DFT results

| Formula | Space group | Functional | Result |
|---|---|---|---|
| half-Heusler BiNiY | - | PET-OMAD-S (machine-learned potential) | modulus of rigidity (Hill average) 53.31 GPa; VRH Young's modulus 132.9 GPa; elastic stiffness coefficient c11 178.8 GPa; elastic stiffness coefficient c12 41.69 GPa; elastic stiffness coefficient c44 45.03 GPa; Hill-averaged Poisson ratio 0.246 |
| Zn2LiNaK2Se4 | C222 | DFT-PBEsol | modulus of rigidity (Hill average) 11.84 GPa; VRH Young's modulus 30.88 GPa; Hill-averaged Poisson ratio 0.304; longitudinal wave velocity of the polycrystalline aggregate 3.298 km/s; aggregate shear-wave velocity VS 1.751 km/s |